Crystal; Symmetry; Case; Functional; Result; lab value
K3NaO6Te2; P-3; -; PBEsol; volume 18.0 Å³ per atom; -
BiGaN2; P4/mmm; -; PBEsol; volume 13.6 Å³ per atom; -
AgSTeY; Pmm2; -1% biaxial strain in the (001) plane; PBEsol; calculated smallest direct gap 0.470 eV; -
boron nitride (BN); Fmm2; +2.4% biaxial strain in the (010) plane, other dimensions held; GW (G0W0@PBE); calculated band gap 4.72 eV; unstrained BN (hexagonal, P63/mmc): band gap 5.9 eV (direct)